Computed values

[r²SCAN+U+rVV10] Ni4N8O23 (010) [P1]: surface energy per unit area = 0.3 J m-2
[r2SCAN] Hf2Y (30-31) [P6/mmm]: surface energy per unit area = 1.5 J m-2
[r2SCAN] W3Cs8TeO16 (11-1) [Pm]: surface energy per unit area = 0.2 J m-2
[r2SCAN] Nb35ReN18 [Cm], (111) surface: surface energy per unit area = 2.5 J m-2